Compound	Symmetry	System	Functional	Density of states within about 0.4 eV of the Fermi energy [states/eV per atom]
Ni4Zn3Ge	Fmmm	-	LDA	0.481
Hf2Se3	P-31c	neutral Hf interstitial, 40-atom cell	vdW-DF2	0.610
SrAuSi	P-6m2	point defect Ga_Si, 1 in 8	PBEsol+SOC	0.543
ZrTiFe2	P4/mmm	V substituting for Ti, 1 in 8	LDA	0.813